{"formula": "ZnCd2CaS4", "sg": "R3m, rhombohedral", "xc": "DFT (PBEsol)", "remark": "doubtful: the cell is unstable against strain in DFT", "elastic stiffness constant C11 [GPa]": 76.32, "elastic stiffness constant C12 [GPa]": 47.29, "elastic stiffness constant C13 [GPa]": 40.69, "elastic stiffness constant C33 [GPa]": 99.38, "elastic stiffness constant C44 [GPa]": -6.69}
{"formula": "BaRbCO3F", "sg": "P-6m2, hexagonal", "xc": "DFT (PBEsol)", "remark": "doubtful: the cell is unstable against strain in DFT", "elastic stiffness constant C11 [GPa]": 51.22, "elastic stiffness constant C12 [GPa]": 58.68, "elastic stiffness constant C13 [GPa]": 16.61, "elastic stiffness constant C33 [GPa]": 85.40, "elastic stiffness constant C44 [GPa]": 10.53, "Voigt–Reuss–Hill shear modulus [GPa]": 10.17}
{"formula": "InB2P3", "sg": "P3m1", "xc": "HSE06 hybrid DFT", "remark": "doubtful: the cell is unstable against strain in DFT", "elastic stiffness constant C11 [GPa]": 223.3, "elastic stiffness constant C12 [GPa]": 68.05, "elastic stiffness constant C13 [GPa]": 2.56, "elastic stiffness constant C33 [GPa]": 26.36, "elastic stiffness constant C44 [GPa]": -14.39}
{"formula": "HgTaPd", "sg": "P4/nmm", "xc": "DFT (PBEsol)", "remark": "doubtful: the cell is unstable against strain in DFT", "elastic stiffness constant C11 [GPa]": 220.2, "elastic stiffness constant C12 [GPa]": 104.4, "elastic stiffness constant C13 [GPa]": 86.17, "elastic stiffness constant C33 [GPa]": 138.0, "elastic stiffness constant C44 [GPa]": -32.01}
{"formula": "AgCuAl", "sg": "P-3m1", "xc": "SevenNet-0 (machine-learned potential)", "elastic stiffness constant C11 [GPa]": 147.5, "elastic stiffness constant C12 [GPa]": 117.7, "elastic stiffness constant C13 [GPa]": 84.47, "elastic stiffness constant C33 [GPa]": 162.6, "elastic stiffness constant C44 [GPa]": 1.80}
{"formula": "AuPd7", "sg": "Fm-3m, cubic", "xc": "GFN1-xTB (tight binding)", "elastic stiffness constant C11 [GPa]": 137.1, "elastic stiffness constant C12 [GPa]": 145.2, "elastic stiffness constant C44 [GPa]": 26.54}
{"formula": "TiRhCuPb", "sg": "F-43m", "xc": "BEEF-vdW", "remark": "doubtful: the cell is unstable against strain in DFT", "elastic stiffness constant C11 [GPa]": 113.3, "elastic stiffness constant C12 [GPa]": 130.4, "elastic stiffness constant C44 [GPa]": 29.16}
{"formula": "Na2TeI6", "sg": "P-31m, trigonal", "xc": "MACE-MPA-0+D3(BJ) (machine-learned potential)", "elastic stiffness constant C11 [GPa]": 17.74, "elastic stiffness constant C12 [GPa]": 6.64, "elastic stiffness constant C13 [GPa]": 2.16, "elastic stiffness constant C33 [GPa]": 9.54, "elastic stiffness constant C44 [GPa]": 0.58}
{"formula": "Zr3TiV4Ge4", "sg": "I4mm", "xc": "PET-MAD-S 1.6 (machine-learned potential)", "elastic stiffness constant C11 [GPa]": 282.1, "elastic stiffness constant C12 [GPa]": 36.99, "elastic stiffness constant C13 [GPa]": 78.78, "elastic stiffness constant C33 [GPa]": 270.5, "elastic stiffness constant C44 [GPa]": 78.42}
{"formula": "In5BAs2Sb4", "sg": "P3m1, trigonal", "xc": "PET-OMat-S (machine-learned potential)", "remark": "doubtful: the cell is unstable against strain in DFT", "elastic stiffness constant C11 [GPa]": -457.2, "elastic stiffness constant C12 [GPa]": 545.1, "elastic stiffness constant C13 [GPa]": 27.75, "elastic stiffness constant C33 [GPa]": 83.59, "elastic stiffness constant C44 [GPa]": -13.12}
{"formula": "Al5Rh4Ni", "sg": "P4/m, tetragonal", "xc": "DFT (PBEsol)", "remark": "doubtful: the cell is unstable against strain in DFT", "elastic stiffness constant C11 [GPa]": 299.2, "elastic stiffness constant C12 [GPa]": 154.7, "elastic stiffness constant C13 [GPa]": 155.2, "elastic stiffness constant C33 [GPa]": 301.2, "elastic stiffness constant C44 [GPa]": 121.7}
{"formula": "Cs2BaMnBr6", "sg": "P-3m1", "xc": "PET-OMat-S (machine-learned potential)", "elastic stiffness constant C11 [GPa]": 10.91, "elastic stiffness constant C12 [GPa]": 3.85, "elastic stiffness constant C13 [GPa]": 1.87, "elastic stiffness constant C33 [GPa]": 23.22, "elastic stiffness constant C44 [GPa]": -1.59}
{"formula": "Au3PdTa2", "sg": "P4mm, tetragonal", "xc": "MACE-MPA-0 (machine-learned potential)", "remark": "doubtful: the cell is unstable against strain in DFT", "elastic stiffness constant C11 [GPa]": 242.2, "elastic stiffness constant C12 [GPa]": 247.7, "elastic stiffness constant C13 [GPa]": 175.1, "elastic stiffness constant C33 [GPa]": 336.8, "elastic stiffness constant C44 [GPa]": 81.83}
{"formula": "Hg3PtSn8", "sg": "Pm-3m", "xc": "HSE06 hybrid DFT", "elastic stiffness constant C11 [GPa]": 64.36, "elastic stiffness constant C12 [GPa]": 45.95, "elastic stiffness constant C44 [GPa]": -0.07}
{"formula": "NbTaZr2Ge2", "sg": "P-4m2, tetragonal", "xc": "PET-MAD-S 1.6 (machine-learned potential)", "elastic stiffness constant C11 [GPa]": 148.8, "elastic stiffness constant C12 [GPa]": 174.8, "elastic stiffness constant C13 [GPa]": 64.35, "elastic stiffness constant C33 [GPa]": 288.5, "elastic stiffness constant C44 [GPa]": 66.90}
{"formula": "ordered PbS0.8Te0.2", "sg": "P3m1, trigonal", "xc": "MACE-MPA-0 (machine-learned potential)", "elastic stiffness constant C11 [GPa]": 34.88, "elastic stiffness constant C12 [GPa]": 38.68, "elastic stiffness constant C13 [GPa]": 17.94, "elastic stiffness constant C33 [GPa]": 43.62, "elastic stiffness constant C44 [GPa]": 7.48}
{"formula": "InIr2Hf", "sg": "Fm-3m, cubic", "xc": "PET-OMAD-S (machine-learned potential)", "remark": "doubtful: the cell is unstable against strain in DFT", "elastic stiffness constant C11 [GPa]": 106.2, "elastic stiffness constant C12 [GPa]": 259.1, "elastic stiffness constant C44 [GPa]": 111.5}
{"formula": "Au2PtLa", "sg": "I4/mmm, tetragonal", "xc": "PET-OMat-S (machine-learned potential)", "elastic stiffness constant C11 [GPa]": 106.1, "elastic stiffness constant C12 [GPa]": 102.2, "elastic stiffness constant C13 [GPa]": 84.26, "elastic stiffness constant C33 [GPa]": 121.8, "elastic stiffness constant C44 [GPa]": 15.63}
{"formula": "NaLi2InP2", "sg": "P-3m1", "xc": "PET-OMat-S+D3(BJ) (machine-learned potential)", "remark": "doubtful: the cell is unstable against strain in DFT", "elastic stiffness constant C11 [GPa]": 95.11, "elastic stiffness constant C12 [GPa]": 58.20, "elastic stiffness constant C13 [GPa]": 23.07, "elastic stiffness constant C33 [GPa]": 66.57, "elastic stiffness constant C44 [GPa]": 24.21}
{"formula": "TiPdPtIn", "sg": "F-43m", "xc": "PET-OMat-S (machine-learned potential)", "elastic stiffness constant C11 [GPa]": 145.6, "elastic stiffness constant C12 [GPa]": 157.9, "elastic stiffness constant C44 [GPa]": 54.07}
{"formula": "Ca3Ba2Ge", "sg": "R-3m, rhombohedral", "xc": "r2SCAN meta-GGA", "elastic stiffness constant C11 [GPa]": 23.37, "elastic stiffness constant C12 [GPa]": 17.29, "elastic stiffness constant C13 [GPa]": 11.27, "elastic stiffness constant C33 [GPa]": 31.08, "elastic stiffness constant C44 [GPa]": 10.05}
{"formula": "MgScIrPb", "sg": "F-43m", "xc": "DFT (PBEsol)", "elastic stiffness constant C11 [GPa]": 104.0, "elastic stiffness constant C12 [GPa]": 114.6, "elastic stiffness constant C44 [GPa]": 53.84}
{"formula": "TaSi", "sg": "P-6m2, hexagonal", "xc": "DFT (PBEsol)", "remark": "doubtful: the cell is unstable against strain in DFT", "elastic stiffness constant C11 [GPa]": 160.2, "elastic stiffness constant C12 [GPa]": 224.1, "elastic stiffness constant C13 [GPa]": 171.1, "elastic stiffness constant C33 [GPa]": 362.9, "elastic stiffness constant C44 [GPa]": 140.7}
{"formula": "NbCsO3", "sg": "R3m, rhombohedral", "xc": "DFT (PBEsol)", "remark": "doubtful: the cell is unstable against strain in DFT", "elastic stiffness constant C11 [GPa]": 156.3, "elastic stiffness constant C12 [GPa]": 47.22, "elastic stiffness constant C13 [GPa]": 15.78, "elastic stiffness constant C33 [GPa]": 164.3, "elastic stiffness constant C44 [GPa]": 9.54}
{"formula": "V2Ti4C3", "sg": "P31m, trigonal", "xc": "HSE06 hybrid DFT", "remark": "doubtful: the cell is unstable against strain in DFT", "elastic stiffness constant C11 [GPa]": 350.2, "elastic stiffness constant C12 [GPa]": 93.90, "elastic stiffness constant C13 [GPa]": 64.08, "elastic stiffness constant C33 [GPa]": 358.1, "elastic stiffness constant C44 [GPa]": -338.5}
{"formula": "Zn3Pd2Ti", "sg": "P4mm, tetragonal", "xc": "MACE-MPA-0 (machine-learned potential)", "elastic stiffness constant C11 [GPa]": 107.6, "elastic stiffness constant C12 [GPa]": 116.0, "elastic stiffness constant C13 [GPa]": 93.69, "elastic stiffness constant C33 [GPa]": 146.8, "elastic stiffness constant C44 [GPa]": 59.35}
{"formula": "Al3Co", "sg": "P4/mmm, tetragonal", "xc": "PET-OMat-S (machine-learned potential)", "elastic stiffness constant C11 [GPa]": 221.5, "elastic stiffness constant C12 [GPa]": 83.71, "elastic stiffness constant C13 [GPa]": 27.17, "elastic stiffness constant C33 [GPa]": 156.8, "elastic stiffness constant C44 [GPa]": -19.67}
{"formula": "SnHgPbS3", "sg": "P3m1, trigonal", "xc": "MACE-MPA-0 (machine-learned potential)", "remark": "doubtful: the cell is unstable against strain in DFT", "elastic stiffness constant C11 [GPa]": -6.98, "elastic stiffness constant C12 [GPa]": 110.7, "elastic stiffness constant C13 [GPa]": 30.60, "elastic stiffness constant C33 [GPa]": 53.73, "elastic stiffness constant C44 [GPa]": -92.72}
{"formula": "Cs2GeF4Br2", "sg": "I4/mmm, tetragonal", "xc": "SevenNet-0 (machine-learned potential)", "elastic stiffness constant C11 [GPa]": 23.87, "elastic stiffness constant C12 [GPa]": 8.47, "elastic stiffness constant C13 [GPa]": 8.18, "elastic stiffness constant C33 [GPa]": 14.08, "elastic stiffness constant C44 [GPa]": -1.53, "highest zone-center phonon frequency of the computed cell [cm⁻¹]": 540.6}
{"formula": "HfCaN2", "sg": "I4_1/amd, tetragonal", "xc": "PET-OMAD-S (machine-learned potential)", "remark": "doubtful: the cell is unstable against strain in DFT", "elastic stiffness constant C11 [GPa]": 376.2, "elastic stiffness constant C12 [GPa]": 85.79, "elastic stiffness constant C13 [GPa]": 80.58, "elastic stiffness constant C33 [GPa]": 334.5, "elastic stiffness constant C44 [GPa]": -164.5}
{"formula": "W2NbZrGe2", "sg": "P4mm, tetragonal", "xc": "HSEsol", "remark": "doubtful: the cell is unstable against strain in DFT", "elastic stiffness constant C11 [GPa]": 225.4, "elastic stiffness constant C12 [GPa]": 288.3, "elastic stiffness constant C13 [GPa]": 127.5, "elastic stiffness constant C33 [GPa]": 411.7, "elastic stiffness constant C44 [GPa]": 90.33}
{"formula": "V8N", "sg": "Fm-3m, cubic", "xc": "DFT (PBEsol)", "remark": "doubtful: the cell is unstable against strain in DFT", "elastic stiffness constant C11 [GPa]": 19.21, "elastic stiffness constant C12 [GPa]": 308.2, "elastic stiffness constant C44 [GPa]": -44.78}